First-principles data

compound	symmetry	case	functional	energy relative to the P-6m2 order with 12% unlike pairs [meV/atom]
WMoN2	P-6m2	P-6m2 order with 6% unlike pairs	PET-OMAD-S (machine-learned potential)	2.149
TiMoN₂ (titanium molybdenum nitride)	P-3m1, #164	-	PET-MAD-S 1.6 (machine-learned potential)	-7.987